Computed values

Calculations on LuTaO4 (space group C2) with MACE-MPA-0 (machine-learned potential) yield a compression modulus of 142 GPa.
With r2SCAN, we obtain for orthorhombic In2VPO8 (space group Amm2) ((001) in-plane biaxial strain of +2.4%) a harmonic average of the effective mass of holes over crystal directions of 1.635 mₑ, an energy relative to the unstrained structure of 8.894 meV atom⁻¹ and an avg. in-plane stress (+ = tension) of 4.771 GPa.
Calculations on monoclinic Sn4S2SeTe (space group C2/m) ((100) biaxial strain, ε∥ = +1%, ε⊥ = 0) with PBEsol yield an energy relative to the unstrained structure of 1.599 meV atom⁻¹ and an avg. in-plane stress (+ = tension) of 1.187 GPa.
Calculations on gamma′-Fe4C ((001) in-plane biaxial strain of +3%) with PBE yield a volume of 11.0 Å^3/atom.
Calculations on zinc-blende GaAs (space group F-43m) (-1% biaxial strain in the (110) plane) with PBE+D4 yield an electron effective mass of 0.03 mₑ. Experiment gives unstrained GaAs (F-43m) an electron mass of 0.0665 m_e (bulk).
With MACE-MPA-0 (machine-learned potential), we obtain for trigonal GeSi4C (space group P3m1) (remark: without LO-TO splitting) a maximum zone-center phonon frequency (no LO-TO splitting) of 652 cm⁻¹.
Calculations on rhombohedral BaAg2Pb (space group R-3m) (uniaxial strain ε = -3% along [0001]) with PBE yield a N(E) within ~0.2 eV of EF of 0.301 states/eV per atom, a mean Fermi velocity ⟨vF⟩ of 6.781 10⁵ m/s and an axial stress under uniaxial loading (tensile positive) of -0.988 GPa.
Calculations on ScGe2SbSe5 (space group P3m1) with r²SCAN+rVV10 yield a harmonic average of the effective mass of holes over crystal directions of 0.812 mₑ.
Calculations on trigonal In8P2As3Sb3 (space group P3m1) with MACE-MPA-0 (machine-learned potential) yield a ΔEf of -0.17 eV/atom.
With r2SCAN, we obtain for Mg5Cd2O7 (space group C2/m) an electron effective mass of 0.31 mₑ.
With RPBE, we obtain for SrNi2As2 (space group I4/mmm) (+3% biaxial strain in the (001) plane, other dimensions held) (remark: without LO-TO splitting) a maximum zone-center phonon frequency (no LO-TO splitting) of 198 cm⁻¹.
With PBE, we obtain for TiPb2S6 (space group P-3m1) (remark: doubtful: it includes the strain energy of another functional's geometry) a ΔEf of -0.36 eV/atom.
With vdW-DF, we obtain for orthorhombic LaPb2NbO6 (space group Amm2) (remark: doubtful: it includes the strain energy of another functional's geometry) a ΔEf of -2.41 eV/atom.
With PBE, we obtain for monoclinic ZrO2 (space group P21/c) (+3.6% shear strain between [010] and [001]) (remark: doubtful: the differences between the cells may be largely numerical noise or rounding) an electron effective mass of 1.72 mₑ.
Calculations on cubic Cu3In (space group Pm-3m) with PBEsol yield a C44 of 69.40 GPa, a Poisson's ratio from the Hill-averaged bulk and shear moduli of 0.355, a longitudinal wave speed cL in a polycrystal of 4.511 km/s, a S-wave velocity of the polycrystalline material of 2.139 km/s and a Debye characteristic temperature from elastic data of 299.6 K.
Calculations on trigonal YIn2N3 (space group P-3m1) (constrained to the YSc2N3 lattice) with PBE (remark: doubtful) yield a static dielectric constant of 30.6.
Calculations on stishovite (SiO2) (space group P4_2/mnm) (uniaxial strain ε = +3% along [100]) with PBEsol yield a lowest ω_opt(Γ) (< 0 if imaginary) of 229.1 cm⁻¹ and an ε∞ (isotropic average) of 3.481. As measured, unstrained SiO2 (amorphous) has an electronic permittivity of 2.15 (high-frequency dielectric constant).
With PET-OMat-S (machine-learned potential), we obtain for tetragonal W7Ru (space group P-4m2) a compression modulus of 278 GPa.
With rVV10, we obtain for Mo2S3Te (space group P3m1) (+1% uniaxial strain along [11-20], other dimensions held) an energy relative to the unstrained structure of 1.113 meV atom⁻¹ and an axial stress under uniaxial loading (tensile positive) of 1.730 GPa.
With r2SCAN, we obtain for rhombohedral MgZnO2 (space group R-3m) (uniaxial strain ε = -2% along [0001]) a static dielectric constant of 15.0.
With PBEsol, we obtain for antiperovskite Sc3InB (space group Pm-3m) a polarization-averaged intraband plasma energy of 2.601 eV, a bulk resistivity × MFP, directional mean of 17.30 10⁻¹⁶ Ω m², a Poisson's ratio from the Hill-averaged bulk and shear moduli of 0.219, a longitudinal wave speed cL in a polycrystal of 6.048 km/s, a S-wave velocity of the polycrystalline material of 3.628 km/s and a Debye characteristic temperature from elastic data of 440.6 K.
Calculations on monoclinic Zn2GaAl3O8 (space group Cm) ((001) in-plane biaxial strain of +0.75%) with PBEsol+D3(BJ) yield an electron effective mass of 0.28 mₑ.
Calculations on orthorhombic Pt3Pd5 (space group Cmm2) ((001) in-plane biaxial strain of +1%) with PBEsol yield a d_max from Pd to its first coordination shell of 2.775 Å and a strain along the (001) plane normal of -1.041 %.
Calculations on orthorhombic MgZn2Se3 (space group Imm2) with PBEsol yield a volume of 23.6 Å^3/atom.